Calculated properties

- BiInRb2BrCl5 (space group P1): CAM-B3LYP maximum phonon frequency at Γ (simulation cell) 239.9 1/cm, E_mix (ref. Rb2InBiCl6 and Rb2InBiBr6, both R3) -0.642 meV per atom
- CaZnSi (space group I41md): HSE06 second-order elastic constant C33 160.1 GPa, second-order elastic constant C44 35.84 GPa, ν (Hill average) 0.248, longitudinal acoustic velocity (polycrystalline average) 5.559 km s⁻¹, transverse elastic wave velocity in the polycrystal 3.220 km s⁻¹, Debye characteristic temperature from elastic data 382.2 K
- Au4Ag (space group C2/m): HSE06 electronic density of states near the Fermi level (within about 0.4 eV) 0.219 states/eV per atom
- SnPb6Se7 (space group I4/mmm): SevenNet-0 (machine-learned potential) V/N 29.8 Å³/atom
- SnAu2STe2 (space group P3m1), constrained to the In2SnSTe2 lattice: optB88-vdW (remark: doubtful: a control may not isolate what it is meant to, or may not be quite as described) electronic density of states near the Fermi level (within about 0.2 eV) 0.629 states/eV per atom
- Re2TaS5Se (space group P3m1): rVV10 second-order elastic constant C13 23.87 GPa, second-order elastic constant C33 61.05 GPa, second-order elastic constant C44 16.92 GPa, maximum local spin moment 0.395 μB, ν (Hill average) 0.363
- W4InAlCu2O16 (space group C2): PBEsol formation energy per atom -1.98 eV/atom
- ZnSiSe3 (space group R-3): LDA (remark: doubtful: it relaxed to a cell whose proportions differ from the given one's by over 8%) second-order elastic constant C33 61.33 GPa, second-order elastic constant C44 10.50 GPa, ν (Hill average) 0.327